Formula; Space group; System; Theory; Remark; Result
amorphous oxide of Ga and Zn in the atomic ratio 2:1; -; "O atom (bonded to 3 Ga; 2.93 Å from the defect) at an O vacancy holding two H (charge +2; as one H on metal and a hydroxyl; the missing O was bonded to 2 Ga and 1 Zn; nearest metals Ga at 1.8 Å, Ga at 1.9 Å, Zn at 3.2 Å, Ga at 3.4 Å and Ga at 3.5 Å)"; r2SCAN meta-GGA; "such values missed their lab check; a learned potential made the glass"; "C_Q (e²qQ/h) of ¹⁷O 5.03 MHz; ηQ 0.09"
amorphous indium gallium zinc oxide with an atomic ratio of In:Ga:Zn = 5:1:6; -; "O atom (bonded to 1 In and 3 Zn; 2.88 Å from the defect) at an O vacancy (charge +2; the missing O was bonded to 2 In and 2 Zn; nearest metals Zn at 2.1 Å, In at 2.2 Å, In at 2.6 Å, Zn at 2.8 Å and Zn at 3.1 Å)"; r2SCAN meta-GGA; "not checked against measurements; a learned potential made the glass; without the cell's charged background, about 0.2 eV higher per unit of positive charge; with the core hole its sign may differ"; "O 1s binding energy shift in the initial-state approximation, relative to the O mean in the pristine film 0.52 eV; ΔEB(O 1s, initial state) with respect to the same site in the defect-free cell 0.60 eV"
gaseous IrCp(CO)(N2); -; name: carbonyl(cyclopentadienyl)(dinitrogen)iridium; binary-encounter-Bethe (BEB) theory on G0W0 levels//ωB97X-D3(BJ); not checked against measurements; "electron-impact total ionization cross section (TICS) at 50 eV 23.8 Å²; electron-impact total ionization cross section (TICS) at 70 eV 25.2 Å²; electron-impact total ionization cross section (TICS) at 100 eV 24.7 Å²; electron-impact total ionization cross section (TICS) at 200 eV 19.9 Å²; electron-impact total ionization cross section (TICS) at 500 eV 11.8 Å²; electron-impact total ionization cross section (TICS) at 1000 eV 7.23 Å²"
isolated Co adatom on 2 ML of pseudomorphic Ni on Cu(111); -; -; RPBE; "the same calculation in r2SCAN+rVV10 missed its lab check on metal adatoms; the added element's arrangement is assumed"; E_ads (vs. isolated atom, negative = bound) -3.204 eV
otherwise uncovered (11-20) surface of GaN; -; reaction Cl* + H* → HCl(g) (recombinative desorption) at two bonded surface atoms (Ga-Cl and N-H), 1.14 nm² supercell; HSE06-D3(BJ)//r²SCAN+rVV10; "r2SCAN+rVV10 missed its lab check on barriers; other bonds change too; the saddle covers only part of the step"; "activation energy 2.09 eV; Ea,rev (from an intermediate) 2.09 eV; energetic span δE, max(Ej − Ei) with state j after state i, desorption included 2.49 eV"
rutile TiO2; -; mercury-for-titanium substitution, spin state with total moment 0 μB for defect charge 0 and 1 μB for defect charge -1, metastable form of the defect at charge 0; HISS; "one charge is never the lowest (negative U); depends on the cell's size; such values missed their lab check"; "lattice relaxation energy in charge state 0, starting from the relaxed structure of charge state -1 1.07 eV; SHR in charge state 0, from the geometry of charge state -1 17; effective mode energy in charge state 0, one-dimensional 0/-1 configuration coordinate 55 meV; lattice relaxation energy in charge state -1, starting from the relaxed structure of charge state 0 1.21 eV; SHR in charge state -1, from the geometry of charge state 0 20; effective mode energy in charge state -1, one-dimensional 0/-1 configuration coordinate 54 meV"
h-BN; P6_3/mmc; magnesium–magnesium complex (Mg_B–Mg_B), at the measured lattice, charge -1, spin 1/2, about C1 symmetry, nucleus: N with 3 B at 1.42 to 1.47 Å, 2.45 Å from the atom with the most spin; HSE06 hybrid DFT; this charge is never the stable one; "¹⁴N principal hyperfine coupling constant (smallest in magnitude) 7.25 MHz; intermediate-magnitude principal value of the ¹⁴N hyperfine tensor 7.43 MHz; largest-magnitude principal value of the ¹⁴N hyperfine tensor 13.5 MHz; core polarisation term of the ¹⁴N isotropic HFCC -1.63 MHz"
w-AlN; -; silicon–vacancy complex (Si_Al–V_N), charge +1, spin 1/2, about Cs symmetry, nucleus: Al with 4 N at 1.88 to 1.90 Å, 6.3 Å from the atom with the most spin, mean of 2 alike; DD-PBE0 on HSE06 geometries; the isotropic part lacks core polarization; "isotropic ²⁷Al HFCC 11.5 MHz; axial part b of the aluminum-27 hyperfine interaction (A∥ = A_iso + 2b) 1.25 MHz"